DFT results

We ran r2SCAN meta-GGA on Zr6NiAl2 [P-62m, hexagonal] and found that its theoretical energy band gap is 0.00 eV.
We ran HSE06 hybrid DFT on Sc7V8TcO32 [C2, monoclinic] and found that its theoretical energy band gap is 2.12 eV.
We ran r2SCAN+U on Li12Fe4TaO3(HPO4)3(PO4)4(OH) [P1, triclinic] and found that its theoretical energy band gap is 3.49 eV.
We ran HSE06 hybrid DFT on GdScO3 [Pnma] and found that its theoretical energy band gap is 6.20 eV.
We ran r2SCAN meta-GGA on Sr6CaHf(BO3)6 [R-3, rhombohedral] and found that its theoretical energy band gap is 5.31 eV.
When Ag2CuSbS4 [I-4, tetragonal] is calculated with HSE06 hybrid DFT, the theoretical energy band gap is 0.86 eV.
We ran HSE06 with spin-orbit coupling on Tl3Te2S4 [C2/c] and found that its theoretical energy band gap is 0.00 eV.
When LaMgGa3O7 [Cmm2, orthorhombic] is calculated with DD-r2SCANH with spin-orbit coupling, the theoretical energy band gap is 6.09 eV.
When HfSi2O6 [C2/c, monoclinic] is calculated with an optimally tuned hybrid with spin-orbit coupling, the theoretical energy band gap is 9.19 eV.
We ran HSE06 hybrid DFT on In4Se3S2 [P21/m, monoclinic] and found that its theoretical energy band gap is 1.03 eV.
We ran HSE06 hybrid DFT on TiGe2O6 [C2/c, monoclinic] and found that its theoretical energy band gap is 5.14 eV.
When spinel Lu2MgSe4 is calculated with DD-r2SCANH with spin-orbit coupling, the theoretical energy band gap is 2.72 eV.